First-principles data

* Au6AlSi [C2/c]: r2SCAN D_calc 14.15 g/cm³, energy relative to competing phases 36 meV per atom, cohesive energy 3.70 eV/atom, electronic DOS g(EF) 0.27 per eV per atom
* SrY2Te4 [C2/m]: r2SCAN D_calc 4.92 g/cm³, energy relative to competing phases 0 meV per atom, cohesive energy 4.53 eV/atom
* Mg2O(CN2) [C2/m]: r2SCAN+rVV10 D_calc 2.86 g/cm³, energy relative to competing phases 31 meV per atom, cohesive energy 5.47 eV/atom
* CuTeCl [Ibca]: optB86b-vdW D_calc 5.02 g/cm³, energy relative to competing phases 29 meV per atom
* U2TiC2 [Pm]: r2SCAN D_calc 13.08 g/cm³, energy relative to competing phases 73 meV per atom, cohesive energy 6.64 eV/atom, electronic DOS g(EF) 0.90 per eV per atom
* CrFe5C3 [P2/m]: PBEsol D_calc 7.38 g/cm³, energy relative to competing phases 31 meV per atom, electronic DOS g(EF) 0.90 per eV per atom
* Ru2AgP3 [Pm]: r2SCAN+rVV10 D_calc 7.57 g/cm³, energy relative to competing phases 71 meV per atom, cohesive energy 5.03 eV/atom, electronic DOS g(EF) 0.18 per eV per atom
* AuGeSb [P213]: r2SCAN+D4 D_calc 9.84 g/cm³, energy relative to competing phases 41 meV per atom, electronic DOS g(EF) 0.28 per eV per atom
* LaVMn2 [P-3m1]: r2SCAN D_calc 5.81 g/cm³, energy relative to competing phases 46 meV per atom, cohesive energy 3.84 eV/atom, electronic DOS g(EF) 0.60 per eV per atom
* MoH2F8 [P21]: r2SCAN+rVV10 D_calc 3.30 g/cm³, energy relative to competing phases 7 meV per atom, cohesive energy 3.94 eV/atom
* La2FeS4 [Pnma]: r2SCAN+rVV10 D_calc 4.55 g/cm³, energy relative to competing phases 74 meV per atom, cohesive energy 5.56 eV/atom; vs experiment: La2FeS4 (monoclinic superstructure): density 4.98 g/cm³ (X-ray density, X-ray diffraction)
* spinel LiCo2O4: r2SCAN D_calc 5.04 g/cm³, energy relative to competing phases -26 meV per atom, cohesive energy 4.72 eV/atom, electronic DOS g(EF) 0.60 per eV per atom
* Sc3MgSi [Cmce]: r2SCAN D_calc 2.82 g/cm³, energy relative to competing phases 106 meV per atom, cohesive energy 4.03 eV/atom, electronic DOS g(EF) 0.85 per eV per atom
* PdInF5 [P21]: r2SCAN D_calc 5.62 g/cm³, energy relative to competing phases 44 meV per atom, cohesive energy 3.72 eV/atom
* CoWO3(SeO4) [Pmn21]: r2SCAN+U+rVV10 D_calc 5.63 g/cm³
* ErH2Cl [P-3m1], no spin: r2SCAN+rVV10 D_calc 6.15 g/cm³
* Au2(O2)F6 [P-1]: r2SCAN+rVV10 D_calc 6.27 g/cm³, energy relative to competing phases -1 meV per atom, cohesive energy 2.80 eV/atom
* Co4PdS5 [I-4]: r2SCAN D_calc 4.73 g/cm³, energy relative to competing phases 98 meV per atom, cohesive energy 4.18 eV/atom, electronic DOS g(EF) 0.66 per eV per atom
* SrLa2ZnO5 [P21/c]: r2SCAN D_calc 6.37 g/cm³, energy relative to competing phases 52 meV per atom, cohesive energy 5.84 eV/atom
* TiH [F-43m]: r2SCAN+rVV10 D_calc 4.05 g/cm³, energy relative to competing phases 73 meV per atom, cohesive energy 3.99 eV/atom, electronic DOS g(EF) 0.76 per eV per atom
* Ba2GaO3 [P21/c]: r2SCAN D_calc 5.62 g/cm³, energy relative to competing phases 30 meV per atom, cohesive energy 5.09 eV/atom
* NaVSe2 [R-3m]: r2SCAN+rVV10 D_calc 4.67 g/cm³, energy relative to competing phases -39 meV per atom, cohesive energy 4.02 eV/atom; vs experiment: density 4.63 g/cm³ (type II, NaCrS2 type, 300 K, X-ray density, X-ray diffraction)
* SrGa2GeN4 [Pca21]: r2SCAN D_calc 5.62 g/cm³, energy relative to competing phases 36 meV per atom, cohesive energy 4.47 eV/atom
* ordered In0.4Al0.6N [Pna21]: r2SCAN D_calc 5.18 g/cm³, energy relative to competing phases 16 meV per atom, cohesive energy 4.95 eV/atom